Crystal & Space group & Functional & Formation energy referenced to the R3m phases of TiF$_{2}$ and ZrF$_{2}$ [meV atom⁻¹] \\
\hline
TiZrF$_{4}$ & Pm & RPA@r2SCAN & 5.679 \\